* C4H8N10O8 (space group P-1, #2): r2SCAN+D4 formation energy from the elements -0.12 eV/atom
* Li2HgSiS2Se2 (space group Fmm2): PBEsol+D3 formation energy from the elements -0.86 eV/atom
* Cu11Ru (space group C2/m, #12): GGA-PBEsol formation energy from the elements 0.09 eV/atom
* CdLiBr3 (space group C2/m, #12): rev-vdW-DF2 formation energy from the elements -1.30 eV/atom
* Na2AgAsSeS3 (space group Cm): GGA-PBEsol formation energy from the elements -0.48 eV/atom
* PtVTiSe6 (space group Cm, #8): rev-vdW-DF2 formation energy from the elements -0.70 eV/atom
* Sr3Ca3As4P2 (space group P-62m): r²SCAN formation energy from the elements -1.27 eV/atom
* Cd4RhLa2Ge2 (space group I4/mmm, #139): r²SCAN formation energy from the elements -0.49 eV/atom
* GeTe5 (space group Cmcm): SevenNet-l3i5 (machine-learned potential) (remark: doubtful: it includes the strain energy of another functional's geometry) formation energy from the elements 0.11 eV/atom
* C2H6P10S2 (space group P-1, #2): rVV10 formation energy from the elements 0.13 eV/atom
* BaSrTa2O6 (space group P4/mmm): r²SCAN formation energy from the elements -3.16 eV/atom
* ScIn2N3 (space group P3m1, #156): PET-OMat-S (machine-learned potential) formation energy from the elements -0.54 eV/atom
* Mo3Nb2 (space group C2/m, #12): MACE-MPA-0 (machine-learned potential) formation energy from the elements -0.07 eV/atom
* Mn2NbHf (space group P4/mmm, #123): DFT-LDA (remark: doubtful: it includes the strain energy of another functional's geometry) formation energy from the elements -0.16 eV/atom
* ordered Cs0.75Na0.25Te (space group Immm, #71): SevenNet-l3i5 (machine-learned potential) formation energy from the elements -0.85 eV/atom
* Bi2NiO6 (space group P4_2/mnm, #136), in the ferromagnetic phase: GGA-PBEsol (remark: doubtful) formation energy from the elements -0.89 eV/atom